1. α-cristobalite SiO2(101) with 4.9 single silanols per nm², Zr atom (in C6H18N3O3Zr; bonded to 3 N, and to 2 O of the surface) of the adsorbed product of the step O-Zr(NMe2)3* + O3 → O-Zr(NMe2)2(NMeCH2-OOOH)* (earlier: Zr(NMe2)4 binds at O-H and loses NMe2 as HNMe2), coverage 0.61 per nm²: PBEsol ΔSCF on r²SCAN+rVV10 geometries (remark: not checked against measurements; the product may have lower forms; less sure for a transition metal in a compound) Zr 3d5/2 CLS relative to Zr bonded to 4 N in gaseous TDMAZ 1.19 eV
2. clean (-111) face of ZrO2 in the monoclinic phase, surface Zr atom (bonded to 6 O, and to O of the adsorbate; 1.3 Å below the adsorbate-free surface's top heavy atom) beside intact adsorbed CO2, surface coverage 0.75 nm⁻²: PBEsol ΔSCF on r²SCAN+rVV10 geometries (remark: its lab check passed, but had no case like this; less sure for a transition metal in a compound) Zr 3d5/2 CLS relative to the substrate component 0.07 eV
3. clean (100) surface of TiN, Zr atom (in C9H24N3Zr; bonded to 3 N, and to N of the surface) of the adsorbed product of the step Zr(NEtMe)4 → Zr(NEtMe)3* + NEtMe*, surface coverage 0.86 nm⁻²: r²SCAN ΔSCF on r²SCAN+rVV10 geometries (remark: not checked against measurements; the product may have lower forms; less sure for a transition metal in a compound) core-level Zr 3d5/2 binding-energy shift (relative to Zr bonded to 4 N in gaseous Zr(NEtMe)4, after adding the adsorbate-free surface's work function) -2.29 eV, initial-state part of the Zr 3d5/2 shift (relative to Zr bonded to 4 N in gaseous Zr(NEtMe)4, after adding the adsorbate-free surface's work function) 0.57 eV, final-state (screening) part of the Zr 3d5/2 shift (relative to Zr bonded to 4 N in gaseous Zr(NEtMe)4, after adding the adsorbate-free surface's work function) -2.86 eV
4. (2×1)-reconstructed Si0.5Ge0.5(100) with each dimer atom capped by a single H, Zr atom (in C9H17N2Zr; bonded to 2 N and 5 C, and to Si of the surface) of the adsorbed product of the step Si-H* + ZrCp(NMe2)3 → Si-Zr(C5H5)(NMe2)2* + HNMe2, surface coverage 0.82 nm⁻²: r²SCAN ΔSCF on r²SCAN+rVV10 geometries (remark: not checked against measurements; one random arrangement of the alloy; the product may have lower forms; less sure for a transition metal in a compound) shift in Zr 3d5/2 binding energy from Zr bonded to 3 N and 5 C in gas-phase ZrCp(NMe2)3 -0.30 eV, initial-state part of the Zr 3d5/2 shift (relative to Zr bonded to 3 N and 5 C in gaseous ZrCp(NMe2)3) 1.18 eV, final-state (screening) part of the Zr 3d5/2 shift (relative to Zr bonded to 3 N and 5 C in gaseous ZrCp(NMe2)3) -1.48 eV